Task: estimate the r2SCAN (CP2K, on a learned potential's structure) result for the Cu Σ11(113) grain boundary.
Answer: resistance-area product 0.06252 fΩ m²